Simulation summary

When a surface O atom (bonded to H and Si, and to Y of the adsorbate; donating an H bond to O; level with the adsorbate-free surface's top heavy atom) beside the adsorbed product of the step O-Y(MeCp)2* + O3 → O-Y(MeCp)(MeCpO3)* (earlier: Y(MeCp)3 binds at O-H and loses MeCp as MeCpH) on OH-terminated α-cristobalite SiO2(101) bearing 4.9 single Si–OH groups per square nanometer (0.61 nm⁻² coverage) is calculated with PBEsol ΔSCF on r2SCAN+rVV10 geometries (remark: its lab check passed, but had no case like this; the product may have lower forms), the O 1s binding energy (referenced to the vacuum level of the adsorbate-free surface, calibrated to one measured line) is 538.97 eV and the O 1s chemical shift referenced to the substrate's own O 1s line is 1.03 eV.
When a Cd-for-N substitution in HfN (space group Fm-3m) is calculated with r²SCAN (remark: not checked against measurements), the E_sol(Cd) vs. bulk Cd and N2 is 10.63 eV.
We ran RPBE on W on Mo(110)-supported pseudomorphic bilayer Ag (one adatom) (remark: not checked against measurements; a lower site may have been missed; the adatom is metastable, as it's lower once it enters or rearranges the surface; it may sink or react before it hops; the added element's arrangement is assumed) and found that its adatom–surface atom exchange barrier, E_ex is 0.294 eV.
We ran r²SCAN on migration of the C_O–v_O pair in wurtzite BeO (path: the lowest for long-range travel within one plane, charge -2) (remark: not checked against measurements) and found that its activation barrier for hopping is 5.29 eV.
When substitutional Zn in diamond (C) (overall spin moment 2 μB when the defect charge is 0, 1 μB when it is -1) is calculated with r²SCAN (remark: the spin is unsure; such values missed their lab check), the photoluminescence linewidth at 0 K for recombination of a conduction-band electron with the defect in charge state 0 is 0.12 eV.
When the Ni interstitial in baddeleyite-type HfO2 (overall spin moment 0 μB when the defect charge is 0, 1 μB when it is -1) is calculated with HSE06 (remark: one charge is never the lowest (negative U); such energies were too low in their lab check), the vertical photoionization energy for electron emission from charge state -1 is 1.47 eV.
We ran DD-PBE0 on HSE06 geometries on a complex of a P-for-C substitution and a Cl-for-C substitution in 4H-SiC (4H polytype, charge -1, spin 1/2, on the hexagonal site of C and the quasi-cubic site of C, about C1 symmetry, nucleus: Cl with 2 Si at 2.13 to 2.38 Å, part of the defect, 2.38 Å from the atom with the most spin) (remark: probably depends on the cell's size; the isotropic part lacks core polarization) and found that its Fermi contact term for ³⁵Cl is 32.3 MHz and its ³⁵Cl dipolar hyperfine constant T (A∥ = a_iso + 2T) is 2.69 MHz.
We ran r2SCAN+rVV10 on an unsupported (101) nanosheet comprising 5 cationic layers of t-ZrO2 (P42/nmc) (Miller indices referred to a 3.6 × 3.6 × 5.2 Å cell, NH substituted for O, 4 per 45 Å² surface cell on each side) (remark: not checked against measurements; sensitive to the arrangement of H) and found that its ⟨M–N⟩ bond length of 4-coordinated N at the lower-vacuum-level termination is 2.13 angstrom, its average net charge from Bader partitioning for nitrogen bonded to 4 cations at the surface with the lower vacuum energy level is -1.67 e, its average bond length of 2-fold cation-coordinated NH2 at the termination with the lower vacuum level is 2.35 angstrom, its average partial charge (Bader) on NH2 attached to 2 cations on the face where the vacuum level is lower is -0.66 e, its ⟨M–O⟩ bond length of 3-coordinated O at the lower-vacuum-level termination is 2.16 angstrom and its average net charge from Bader partitioning for oxygen bonded to 3 cations at the surface with the lower vacuum energy level is -1.35 e.
We ran transition-state theory on r2SCAN+rVV10 on the reaction As-As + HCl → As-Cl + H-As of one molecule with one As-As bond in As2Se3 with an amorphous structure (at a representative 2.5 Å bond whose attacked As binds 2 Se and 1 As and whose leaving As binds 2 Se and 1 As at 89° and 101° to the bond) (remark: not checked against measurements; a learned potential made the glass; the highest of 2 saddles; no tunnelling or back reaction) and found that its log₁₀ A (pre-exponential factor A in s⁻¹, with zero-point correction, 900 °C) is 12.4.
When an In atom (bonded to 6 O; 3.84 Å from the defect) at an O vacancy with one H 3.5 Å away (charge -1; as H on metal; the missing O was bonded to 2 In and 1 Ga; the metals nearest to the vacant site are In at 1.7 Å, In at 1.8 Å, In at 2.1 Å, In at 3.0 Å and In at 3.6 Å) in amorphous In-Ga-Zn-O (In:Ga:Zn = 4:1:1) is calculated with r²SCAN (remark: not checked against measurements; a learned potential made the glass; it may ionize in a larger cell; metals trap two of the electrons, and in HSE06 such forms are almost never as stable as charge +1; without the cell's charged background, about 0.2 eV higher per unit of positive charge; with the core hole its sign may differ), the initial-state In 1s core-level shift (CLS) from the mean In binding energy in the defect-free film is -0.14 eV and the initial-state In 1s core-level binding energy shift relative to the same atom in the defect-free structure is -0.01 eV.
When an ordered monolayer of the thiol C6H6S (R-SH → RS* + ½ H2, R = phenyl) on pristine ZrN(100) (surface density 3.82 molecules per nm², 2 in each cell) is calculated with optB88-vdW on rev-vdW-DF2 geometries (remark: not checked against measurements), the reaction energy per molecule relative to the uncoated surface and gas-phase molecules (negative = favorable) is -2.45 eV.
We ran GGA-PBEsol on a single Zr adatom on Rh(110) (remark: the same calculation in r2SCAN+rVV10 missed its lab check on barriers; the adatom is metastable, as it's lower once it enters or rearranges the surface) and found that its minimum activation energy for surface diffusion by hopping is 0.224 eV, its activation energy for surface diffusion by hopping, second-lowest-barrier direction is 1.568 eV and its adatom–surface atom exchange barrier, E_ex is 0.455 eV.